Calculated properties

We ran RPBE on rescaled r2SCAN geometries on B bound to a monovacancy in tungsten (W) (Pm-3n, No. 223) (energetically preferred inequivalent W site, equilibrium vacancies, partial pressures of B2H6 and H2 both 1 bar, compound formation excluded) (remark: not checked against measurements) and found that its log10 of the equilibrium concentration of dissolved B in atoms per host atom at 100 °C is -23.9, its log10 of the equilibrium concentration of dissolved B in atoms per host atom at 400 °C is -10.5 and its log10 of the equilibrium concentration of dissolved B in atoms per host atom at 800 °C is -4.1.